Simulation summary

1. Cs4CaMn3F12 (Im-3m): r²SCAN+U spacing between the uppermost valence band and the next one of like spin 0.00 eV
2. Al1 Au1 Cu2 (I4/mmm, no. 139): r²SCAN hyperbolic bandwidth 0.00 eV, mean imaginary part of the interband dielectric function from 800 to 2500 nm 26
3. Ca1 Cl9 Cs3 Hg2 (P-3m1, no. 164): r²SCAN with spin–orbit coupling hole-band spin splitting 0.00 meV, valence-band spin-splitting coefficient α 0.00 eV Å, spin splitting of the conduction band 0.00 meV, linear spin-splitting coefficient of the conduction band 0.00 eV Å
4. Sc2TiNi2 (P4/mbm): r²SCAN E_f -0.32 eV per atom
5. Li1 O8 Pb1 Ru2 (C2/m, no. 12): r²SCAN Bader volume averaged over Li sites 3.1 Å^3, Bader volume averaged over Pb sites 21.1 Å^3, Bader volume averaged over Ru sites 12.4 Å^3, Bader volume averaged over O sites 16.4 Å^3
6. Ag3 Cr1 F1 O4 (P-43m, no. 215): r²SCAN ratio of bulk to shear moduli (K/G) 12.2, longitudinal sound velocity 3.77 km/s, transverse wave speed cT 1.03 km/s, Debye sound velocity vD 1.17 km/s, characteristic Debye temperature Θ 144 K, κph,min 0.55 W/(m K)
7. TlNO₃-III: r²SCAN distance between the nearest nitrogen and oxygen atoms 1.24 Å, distance between the nearest thallium and oxygen atoms 2.91 Å
8. Hf1 Ta1 Ti4 (C2/m, no. 12): r²SCAN Fermi-level density of states g(EF) in the presence of SOC 1.28 per eV per atom, cohesive energy per atom with spin-orbit coupling (SOC) 5.27 eV per atom
9. Ba3 Mn2 Mo1 O9 (P-3m1, no. 164): r²SCAN+U shear modulus 74.9 GPa, modulus of elasticity 191 GPa, Poisson's ratio (μ) 0.28, density 6.43 g cm⁻³, incompressibility K 142 GPa, elastic anisotropy index Aᵁ 0.71
10. Cu1 F7 Rb3 (P4/mbm, no. 127): r²SCAN DOS at EF 0.59 per eV per atom
11. Ba2 Mg1 Pd3 Sb4 (P-4m2, no. 115): r²SCAN+rVV10 400–700 nm absorption cross section per volume of a sphere in water in the small-particle limit 18 μm²/μm³, 700–1350 nm absorption cross section per volume of a sphere in water in the small-particle limit 12 μm²/μm³
12. Cu2 O4 Tl1 (C2/c, no. 15): r²SCAN spacing between the uppermost valence band and the next one of like spin 0.93 eV